DFT results

HSE06 on r2SCAN geometries run on a-InGaZnO (In:Ga:Zn = 1:1:2), Ga atom (bonded to 4 O; 3.83 Å from the defect) at interstitial H (charge +1; as a hydroxyl; nearest metals Zn at 2.3 Å, Zn at 2.6 Å, Zn at 2.6 Å, In at 2.7 Å and In at 2.8 Å) (remark: such values missed their lab check; a learned potential made the glass) finished: quadrupole coupling C_Q of ⁷¹Ga = 13.9 MHz
ωB97M-V//ωB97X-D3(BJ) run on gaseous Ti(OEt), name: ethoxotitanium finished: Ti 4s share of the extra electron's orbital in the relaxed anion = 78 %, share of the extra electron's orbital in the relaxed anion that lies outside the free atoms' occupied shells = 17 %, root-mean-square radius of the extra electron's orbital in the relaxed anion = 2.7 Å
r2SCAN meta-GGA run on Al3Sc intermetallic (No. 221), free-standing (111) nanofilm (thickness 4.01 nm), 17-layer slab at 300 K, current in the [1-21] direction (remark: not checked against measurements) finished: ballistic conductance per width (Fermi level shifted by -0.2 eV) = 21.1 G₀/nm, ballistic conductance per width (Fermi level shifted by -0.1 eV) = 20.9 G₀/nm, ballistic conductance per width (Fermi level shifted by +0.1 eV) = 19.2 G₀/nm, ballistic conductance per width (Fermi level shifted by +0.2 eV) = 18.6 G₀/nm
r2SCAN+rVV10 run on Zn lattice-matched in-plane to an Ag(100) substrate (remark: this method missed its lab check on wetting) finished: energy per atom to add monolayer 1 from the unstrained bulk metal (negative if it wets) = 0.04 eV, energy per atom to add monolayer 2 from the unstrained bulk metal = -0.04 eV, energy per atom to add monolayer 3 from the unstrained bulk metal = 0.05 eV, change in surface energy from the first monolayer, against the bulk metal = 0.09 J/m², binding energy per atom of the first monolayer against free atoms (positive if bound) = 1.64 eV, energy per atom to bury the first monolayer under the substrate's top layer = -0.15 eV
transition-state theory on RPBE//r2SCAN+rVV10 run on otherwise clean GaN(10-10), reaction H* + H* → H2(g) (recombinative desorption) at two bonded surface atoms (Ga-H and N-H), 1.32 nm² cell (remark: r2SCAN+rVV10 missed its lab check on barriers) finished: log10 of the rate constant of crossing the barrier in s⁻¹ (700 °C) = 1.6, log10 of the rate constant of crossing the barrier in s⁻¹ (900 °C) = 3.6, log10 of the rate constant of crossing the barrier in s⁻¹ (1100 °C) = 5.1
RPBE run on Pt_3/(2×2)-O/Ru(0001) (θ_O = 0.25 ML, O at hcp sites), lowest-energy structure found, unreacted with the surface (remark: the same calculation in r2SCAN+rVV10 missed its lab check) finished: binding energy per atom against isolated adatoms (positive if bound) = 0.20 eV, energy per atom relative to the bulk metal = 0.71 eV, binding energy per atom against free atoms (positive if bound) = 4.11 eV
PBEsol on rescaled r2SCAN geometries run on Ru2Al3 intermetallic (No. 139), O_i, 1 bar O2 atmosphere, in the absence of compound formation (remark: not checked against measurements; beyond the dilute limit, so only a formal value) finished: log10 of the solubility in O atoms per host atom (100 °C) = 11.8, log10 of the solubility in O atoms per host atom (400 °C) = 4.5, log10 of the solubility in O atoms per host atom (800 °C) = 1.2
r2SCAN meta-GGA run on amorphous InGaZnO4, O atom (bonded to 1 In, 1 Ga and 1 Zn; to 1 In, 1 Ga and 2 Zn without the defect; 2.05 Å from the defect) at an O vacancy (charge 0; the missing O was bonded to 2 In, 1 Ga and 1 Zn; nearest metals In at 1.9 Å, Zn at 2.0 Å, Ga at 2.0 Å, In at 2.1 Å and Zn at 3.3 Å) (remark: such values missed their lab check; a learned potential made the glass) finished: quadrupole coupling C_Q of ¹⁷O = 5.05 MHz, field-gradient asymmetry η = 0.56
transition-state theory on r2SCAN+rVV10 run on amorphous SiO2 with 4.1×10¹⁴ OH/cm², reaction O-H* + MoO2Cl2 → O-MoO2Cl* + HCl at a full inhibitor layer of trimethoxy(phenyl)silane (bound by SiPh(OMe)3 + H* → SiC8H11O2* + CH4O; 2.1 per nm²), lateral cell area 1.45 nm², under 10 Pa of gas (remark: not checked against measurements; one patch of a glass that a learned potential made; the slab has a lower form; with estimated vibrations) finished: Arrhenius activation energy of the reaction from the adsorbed state (400 °C) = 0.50 eV, log10 of the prefactor of the reaction from the adsorbed state in s⁻¹ (400 °C) = 13.2, log10 of the rate constant of the reaction from the adsorbed state in s⁻¹ (400 °C) = 9.5, log10 of the reverse rate constant in s⁻¹ (400 °C) = 11.0, log10 of the reaction probability per collision (400 °C) = -3.1
ωB97M-V//PBE0-D3(BJ) run on gas-phase reaction RhHI2 → RhI + HI (remark: not checked against measurements; unsure, as CCSD(T) disagrees; a ground state's spin is unsure; spin-orbit coupling is treated only roughly) finished: reaction enthalpy at 298 K = 131.2 kJ/mol, Gibbs energy of reaction at 298 K and 1 bar = 92 kJ/mol, Gibbs energy of reaction at 500 K and 1 bar = 65 kJ/mol, Gibbs energy of reaction at 700 K and 1 bar = 38 kJ/mol
transition-state theory on rev-vdW-DF2//r2SCAN+rVV10 run on amorphous Al2O3 with 7.2×10¹⁴ OH/cm², reaction HfCp2Cl2 → Hf(C5H5)2Cl* + Cl* (HfCp2Cl2 = dichlorobis(cyclopentadienyl)hafnium), lateral cell area 1.11 nm², under 10 Pa of gas (remark: this method missed its lab check on sticking probabilities; one patch of a glass that a learned potential made; the product can fall back, so it assumes a further step that takes 1 s; the product isn't quite the equation's; the slab has a lower form) finished: log10 of the net rate per site in s⁻¹, ignoring competing reactions (150 °C) = -1.0, log10 of the net rate per site in s⁻¹, ignoring competing reactions (250 °C) = -3.6, log10 of the net rate per site in s⁻¹, ignoring competing reactions (350 °C) = -5.3, log10 of the net rate per site in s⁻¹, ignoring competing reactions (450 °C) = -6.6
LAK ΔSCF on r2SCAN geometries run on a-In-Zn-O (cation ratio In:Zn = 1:3), Zn atom (neighbours O at 1.96, 1.99 and 2.01 Å; H at 1.78 Å; nearest metal Zn at 2.80 Å; 1.78 Å from the defect) at an O vacancy holding one H (charge +1; as H on metal; the missing O was bonded to 1 In and 3 Zn; nearest metals In at 1.9 Å, Zn at 2.0 Å, Zn at 2.0 Å, Zn at 2.3 Å and Zn at 3.4 Å) (remark: not checked against measurements; a learned potential made the glass; includes a lasting rearrangement of the glass; without the cell's charged background, about 0.2 eV higher per unit of positive charge) finished: core-level Zn 2p binding-energy shift (relative to its element's mean in the defect-free film) = 0.42 eV
ωB97X-D3(BJ) run on gaseous Ga(SiMe3)Cl2⁺, doublet, cation of: dichloro(trimethylsilyl)gallium finished: Ga-Si distance = 2.656 Å, Ga-Cl distance (center to ligand) = 2.084 Å, Cl-Ga-Cl angle = 137 degrees, smallest Cl-Ga-Si angle = 111 degrees, largest Cl-Ga-Si angle = 112 degrees
PBEsol ΔSCF on r2SCAN geometries run on β-Si3N4 (P63/m), P on Si's site next to interstitial H, charge -2, atom: N with 1 H at 1.02 Å and 2 Si at 1.69 Å, 1.0 Å from the defect (remark: such values missed their lab check) finished: core-level N 1s binding-energy shift (relative to the same site in the perfect crystal) = -1.17 eV, core-level N 1s binding-energy shift (relative to the mean over N's sites in the perfect crystal) = -1.45 eV
a mean-field microkinetic model on optB88-vdW//rev-vdW-DF2 (worse than guessing on published processes) run on Ir thermal ALD process Ir(CH2CHCH2)3/HI/H2 on Ir(111), doses: 10 Pa for 2 s then 100 Pa for 10 s then 100 Pa for 10 s, with 5 s purges (remark: this model missed its lab check; the precursor already loosens a ligand as it lands; the model has no sink for the precursor's carbon, so any that stays limits growth; self-limited growth, with solid C favoured) finished: net Ir growth per cycle (100 °C) = 0.28 atoms/nm², net Ir growth per cycle (200 °C) = 0.75 atoms/nm², net Ir growth per cycle (300 °C) = 1.1 atoms/nm²
RPBE run on pseudomorphic Ir monolayer on Rh(111) (remark: the added element's arrangement is assumed) finished: work function = 5.36 eV